First-principles data

* WS2 (tungsten disulfide), two-dimensional crystal, uniaxial strain εyy = +1%, y in-plane and ⊥ shortest lattice vector: PBEsol lowest optical phonon at the zone centre (negative if imaginary) 293.4 cm⁻¹
* CdCl2-type nickel chloride: rev-vdW-DF2 formation energy -0.76 eV per atom; vs observed: formation enthalpy -305 kJ/mol (trigonal, 298 K)